First-principles data

[LAK on r²SCAN geometries] amorphous In-Ga-O with In:Ga = 1:2, metal with a share of the trapped electrons at an O vacancy holding one H (charge -1; with two electrons trapped on metals) (remark: such values missed their lab check; a learned potential made the glass; some sites aren't minima in HSE06; some sites include a lasting rearrangement of the glass; most sites are probably less stable than at charge +1): gallium-71 quadrupolar coupling magnitude C_Q averaged across 17 sites where the atom is gallium = 24.5 MHz, smallest magnitude of the ⁷¹Ga quadrupole coupling constant C_Q over 17 sites where the metal is Ga = 13.7 MHz, ⁷¹Ga QCC magnitude (C_Q), max. of 17 sites where the metal is Ga = 44.9 MHz, 1σ spread in the absolute ⁷¹Ga quadrupole coupling constant C_Q across 17 sites where the atom is Ga = 9.7 MHz
[LAK on r²SCAN geometries] amorphous Ga-Zn oxide (Ga:Zn = 5:1), metal atom (of those within 4 Å) whose 1s level changes most at interstitial H (charge +1) (remark: such values missed their lab check; a learned potential made the glass; some sites include a lasting rearrangement of the glass): average absolute C_Q of ⁷¹Ga, 5 sites with 5 O neighbours = 17.6 MHz